Calculated properties

rhombohedral Sc₂HfC₂ (space group R-3m, rhombohedral) by r2SCAN => formation enthalpy -0.77 eV/atom
tetragonal RhRuTaO₆ (space group P4₂nm, tetragonal) by r2SCAN => closest Ru–O contact distance 1.96 Å, closest Ta–O contact distance 1.96 Å, closest Rh–O contact distance 1.99 Å
Rb3NpF8 (space group I4/mmm) by r²SCAN+U => formation enthalpy -3.35 eV/atom
BaBiO2(NO3) (space group Cm) by r2SCAN => volume 16.6 Å³ per atom
tetragonal MnRuAl₂ (space group P4/mmm, tetragonal) by r2SCAN => volume-normalised absorption cross-section of a small spherical particle in water over 400–700 nm 13 μm²/μm³, volume-normalised absorption cross-section of a small spherical particle in water over 700–1350 nm 4.1 μm²/μm³
monoclinic Y₄GeSb₂Se (space group P2/m, monoclinic) by r²SCAN+rVV10 => per-atom electron population of the occupied Y(4d) states 2.0, occupied Y 4d band centre relative to EF -2.61 eV, per-atom electron population of the occupied Ge(4s) states 1.4, occupied Ge 4s band centre relative to EF -7.87 eV, per-atom electron population of the occupied Ge(4p) states 3.3, occupied Ge 4p band centre relative to EF -1.45 eV
Tl5TaS4Cl2 (space group Amm2) by r²SCAN+rVV10 shifted to the HSE06 gap => RI at 589 nm (along a) 2.68, refractive index n along [010] at λ = 589 nm 2.61, refractive index along the c axis at 589 nm 2.52
triclinic Li₄MoO₅ (space group P-1, triclinic) by r2SCAN => electron effective mass 3.60 m_0
NdBiI6 (space group C2) by HSE06 (remark: 4f levels left out) => calculated minimum direct energy gap 3.66 eV
triclinic KAg₂RuBr₈ (space group P-1, triclinic) by r²SCAN+rVV10 => formation enthalpy -0.61 eV/atom
hexagonal Ti₅Te (space group P-62m, hexagonal) by r2SCAN => CIELAB lightness L* 81, CIELAB a* 4, CIELAB b* 1, chroma (C*ab) 4
rhombohedral Rb₂MgMnCl₆ (space group R-3m, rhombohedral) by r²SCAN+U+rVV10 => per-atom electron population of the occupied Rb(4p) states 6.0, rubidium 4p band centre (filled states only, valence band top at zero) -9.48 eV, per-atom electron population of the occupied Mn(3d) states 5.2, manganese 3d band centre (filled states only, valence band top at zero) -2.84 eV, per-atom electron population of the occupied Cl(3p) states 5.7, chlorine 3p band centre (filled states only, valence band top at zero) -2.29 eV
rhombohedral CdTeF₆ (space group R-3, rhombohedral) by r2SCAN => volume 16.3 Å³ per atom
Ta5Fe (space group C2/m) by r2SCAN => stiffness matrix element C11 263 GPa, stiffness matrix element C12 162 GPa, stiffness matrix element C13 142 GPa, stiffness matrix element C22 273 GPa, stiffness matrix element C23 149 GPa, stiffness matrix element C33 297 GPa
cubic Ca₆SbO₈ (space group Fm-3m, cubic) by r2SCAN => calculated bandgap energy 0.00 eV
hexagonal La₄FeOS₆ (space group P6₃mc, hexagonal) by r²SCAN shifted to the HSE06 gap => calculated offset of the absorption onset above the band gap 0.08 eV, E_onset (direct absorption, α = 10/μm) 2.75 eV, α at 589 nm (direct transitions only) 0.00 per μm, maximum theoretical PV efficiency for a 0.5-micrometer-thick absorber (direct absorption only) 5.9 %
triclinic C₁₀H₁₅N₅O₆PbS₂ (space group P-1, triclinic) by r²SCAN+rVV10 => closest O–H contact distance 0.98 Å, closest N–H contact distance 1.01 Å, closest C–H contact distance 1.08 Å, closest C–O contact distance 1.24 Å, closest C–N contact distance 1.32 Å, closest C–C contact distance 1.36 Å
tetragonal CaTaIr₂ (space group P4/mmm, tetragonal) by r2SCAN => Drude plasma energy ħΩ_p 3.88 eV, Fermi velocity vF (rms) 4.58 ×10⁵ m/s, resistivity–mean free path product (ρλ) 16.3 ×10⁻¹⁶ Ω m², min. plasma freq. 3.58 eV, ωp,max 4.41 eV, ρ0λ along the best axis 11.3 ×10⁻¹⁶ Ω m²
tetragonal ScSbTe (space group I4/mmm, tetragonal) by r²SCAN+rVV10 => Drude plasma energy ħΩ_p 3.40 eV, Fermi velocity vF (rms) 9.61 ×10⁵ m/s, resistivity–mean free path product (ρλ) 48.0 ×10⁻¹⁶ Ω m², min. plasma freq. 0.70 eV, ωp,max 4.13 eV, ρ0λ along the best axis 33.2 ×10⁻¹⁶ Ω m²
monoclinic PdPt₄B (space group C2/c, monoclinic) by r2SCAN => (ρλ)_max (worst transport axis) 11.9 ×10⁻¹⁶ Ω m²
rhombohedral Ta₂Mn₃Ir (space group R-3m, rhombohedral) by r2SCAN => closest Mn–Mn contact distance 2.48 Å, closest Mn–Ir contact distance 2.53 Å, closest Ta–Ir contact distance 2.91 Å
rhombohedral MnTiS₃ (space group R-3, rhombohedral) by r2SCAN => largest sphere-integrated spin magnetic moment 4.12 Bohr magnetons
Ca2CuZn2Sb3 (space group P63/mmc) by r²SCAN+rVV10 => unsigned quadrupole coupling constant (QCC) of Cu 35.7 MHz, highest Cu NQR frequency 17.8 MHz, zz component of the Zn electric-field-gradient tensor in its principal axis system 0.90 ×10²¹ V/m², EFG asymmetry (Zn) 0.00, unsigned quadrupole coupling constant (QCC) of Zn 2.66 MHz, highest Zn NQR frequency 0.799 MHz
orthorhombic HfTa₃B₄ (space group Pmm2, orthorhombic) by r2SCAN => real part of the dielectric function at 633 nm 1.2, imaginary part of the dielectric function at 633 nm 21
tetragonal CuSbOS (space group P4/nmm, tetragonal) by r2SCAN => me* in the ab plane 0.25 m_0, effective electron mass in the c direction 0.54 m_0
rhombohedral Cu₃PtO₆ (space group R3, rhombohedral) by r2SCAN => Cu-site μ_spin magnitude (incl. SOC) 0.78 Bohr magnetons
L21 CuAuZn₂ by r2SCAN => bare conduction-electron plasma energy Ep 9.39 eV, lowest plasmon energy 13.02 eV, plasmonic quality factor −ε1/ε2 at 633 nm 7.5, fraction of incident sunlight absorbed by an opaque specimen 18 %, daylight transmission at 10 nm thickness 59 %, average interband ε₂ between 800 and 2500 nm 10
cubic Ni₃Sb (space group Pm-3m, cubic) by r2SCAN => spin contribution to the total magnetic moment with SOC 0.27 μB per formula unit
Ni2ZnGa4 (space group R-3m) by r2SCAN => intensity reflection coefficient at 450 nm 55 %, intensity reflection coefficient at 550 nm 55 %, intensity reflection coefficient at 633 nm 63 %, intensity reflection coefficient at 650 nm 64 %
CuMgGe2O6 (space group C2/c) by r2SCAN => ∂Eg/∂p -11.3 meV/GPa, calculated band gap volume deformation potential 1.09 eV, d ln M/d ln V -0.07, bulk modulus 96.4 GPa
tetragonal Zr₆InAl (space group P4/mmm, tetragonal) by r2SCAN => imaginary dielectric function ε2 (interband only) at 3 eV 15, imaginary dielectric function ε2 (interband only) at 5 eV 5.1
orthorhombic Hf₃Ag₂In₃ (space group Immm, orthorhombic) by r2SCAN => closest Ag–In contact distance 2.91 Å, closest Hf–Ag contact distance 2.94 Å, closest Hf–Hf contact distance 3.10 Å, closest Hf–In contact distance 3.12 Å